Calculated properties

Compound; Symmetry; experiment; Functional; Remark; Result
BLiO₂; Cc, No. 9; BLiO2 (phase not stated): density = 2.18 g/cm³ (298 K, monoclinic); DFT-r2SCAN; -; "mass density 2.173 g/cc; mean distance to the closest neighbouring atom 1.493 Å; unit cell dimension a 3.282 Å; unit cell dimension b 10.64 Å; c 4.355 Å; conventional unit-cell parameter β 90.01 °"
W3Cr; Fm-3m; -; AM05; without LO-TO splitting; highest-frequency Γ mode without LO–TO splitting 255 cm^-1